Calculated properties

CO2 in P42/mnm, at 1.5 GPa; optB88-vdW; mean electron mass 0.92 electron masses
Ca2ScFe3O8 in Cm, on the lattice of Ca2ScIn3O8; PBEsol; calculated band gap 0.00 eV
RuPd3 in Pm-3m; PET-OMat-S (machine-learned potential); volume 14.9 Å³ per atom
Zr3Co4Ge4 in Immm; PET-OMat-S (machine-learned potential); lowest optical phonon at the zone centre (negative if imaginary) 62.08 cm⁻¹